Task: estimate the r²SCAN result for substitutional Ru (for Al) at the NiAl/wurtzite-AlN (110)/(000-1) coincidence interface, AlN N-terminated (solute in place of Al, 2.8 Å away from the interface plane, areal density one solute per 0.93 nm², 8:11 cell matching, rotation angle 12.4°, AlN in-plane strains of 3.7% and -2.7%) (remark: not checked against measurements; an idealized interface, with no sites tried inside the AlN).
Answer: solute binding energy relative to a substitutional site in bulk NiAl, negative if bound -0.16 eV

Q: What does r²SCAN give for Al-site Ru at the commensurate NiAl(110)/3C-SiC(111) heterointerface, Si-terminated on the SiC side (solute in place of Al, 3.1 Å away from the interface plane, areal density one solute per 1.16 nm², 10:14 cell matching, rotation angle 10.9°, SiC in-plane strains of 1.4% and -0.6%) (remark: not checked against measurements; an idealized interface, with no sites tried inside the SiC)?
A: The solute binding energy relative to a substitutional site in bulk NiAl, negative if bound is -0.76 eV.

Q: What does r²SCAN give for Cu occupying Al sites at the coincidence-lattice interface of NiAl(110) against Ta-terminated TaN(0001) (WC structure) (most open Al site, solute density 1/1.51 nm⁻², coincidence cell 13:20, twist 16.1°, ε(TaN) = 1.5%, -0.6%) (remark: not checked against measurements; an idealized interface, with no sites tried inside the TaN)?
A: The solute binding energy relative to a substitutional site in bulk NiAl, negative if bound is -0.10 eV.

Q: What does r²SCAN give for Mn_Ni at the NiAl(110)//Ru(0001) CSL interface (substituting on the most compressed Ni site, solute coverage 1 atom/0.93 nm², coincidence of 8:15 surface cells, twist angle 30°, in-plane strain in Ru of -0.2% and -2.2%) (remark: not checked against measurements; an idealized interface, with no sites tried inside the Ru)?
A: The solute binding energy relative to a substitutional site in bulk NiAl, negative if bound is -0.08 eV.

Task: estimate the r²SCAN result for W substituting for Ni at the Σ5 (210)[001] symmetric tilt grain boundary in CsCl-type NiAl (substituting on the most compressed Ni site, one solute atom per 0.73 nm²) (remark: not checked against measurements).
Answer: solute binding energy relative to a substitutional site in bulk NiAl, negative if bound -0.36 eV

Q: What does RPBE give for interfacial Cu replacing Al in the CSL-matched interface of bcc Ta(110) with NiAl(110) (areal solute density 1/0.70 nm⁻², commensurate 2:3 surface cells, θ = 0°, ε(Ta) = 0.1%, 0.1%) (remark: not checked against measurements; an idealized interface, with no sites tried inside the Ta)?
A: The impurity segregation energy at the most favourable site with respect to a substitutional lattice site in bulk NiAl (negative = exothermic) is -0.07 eV.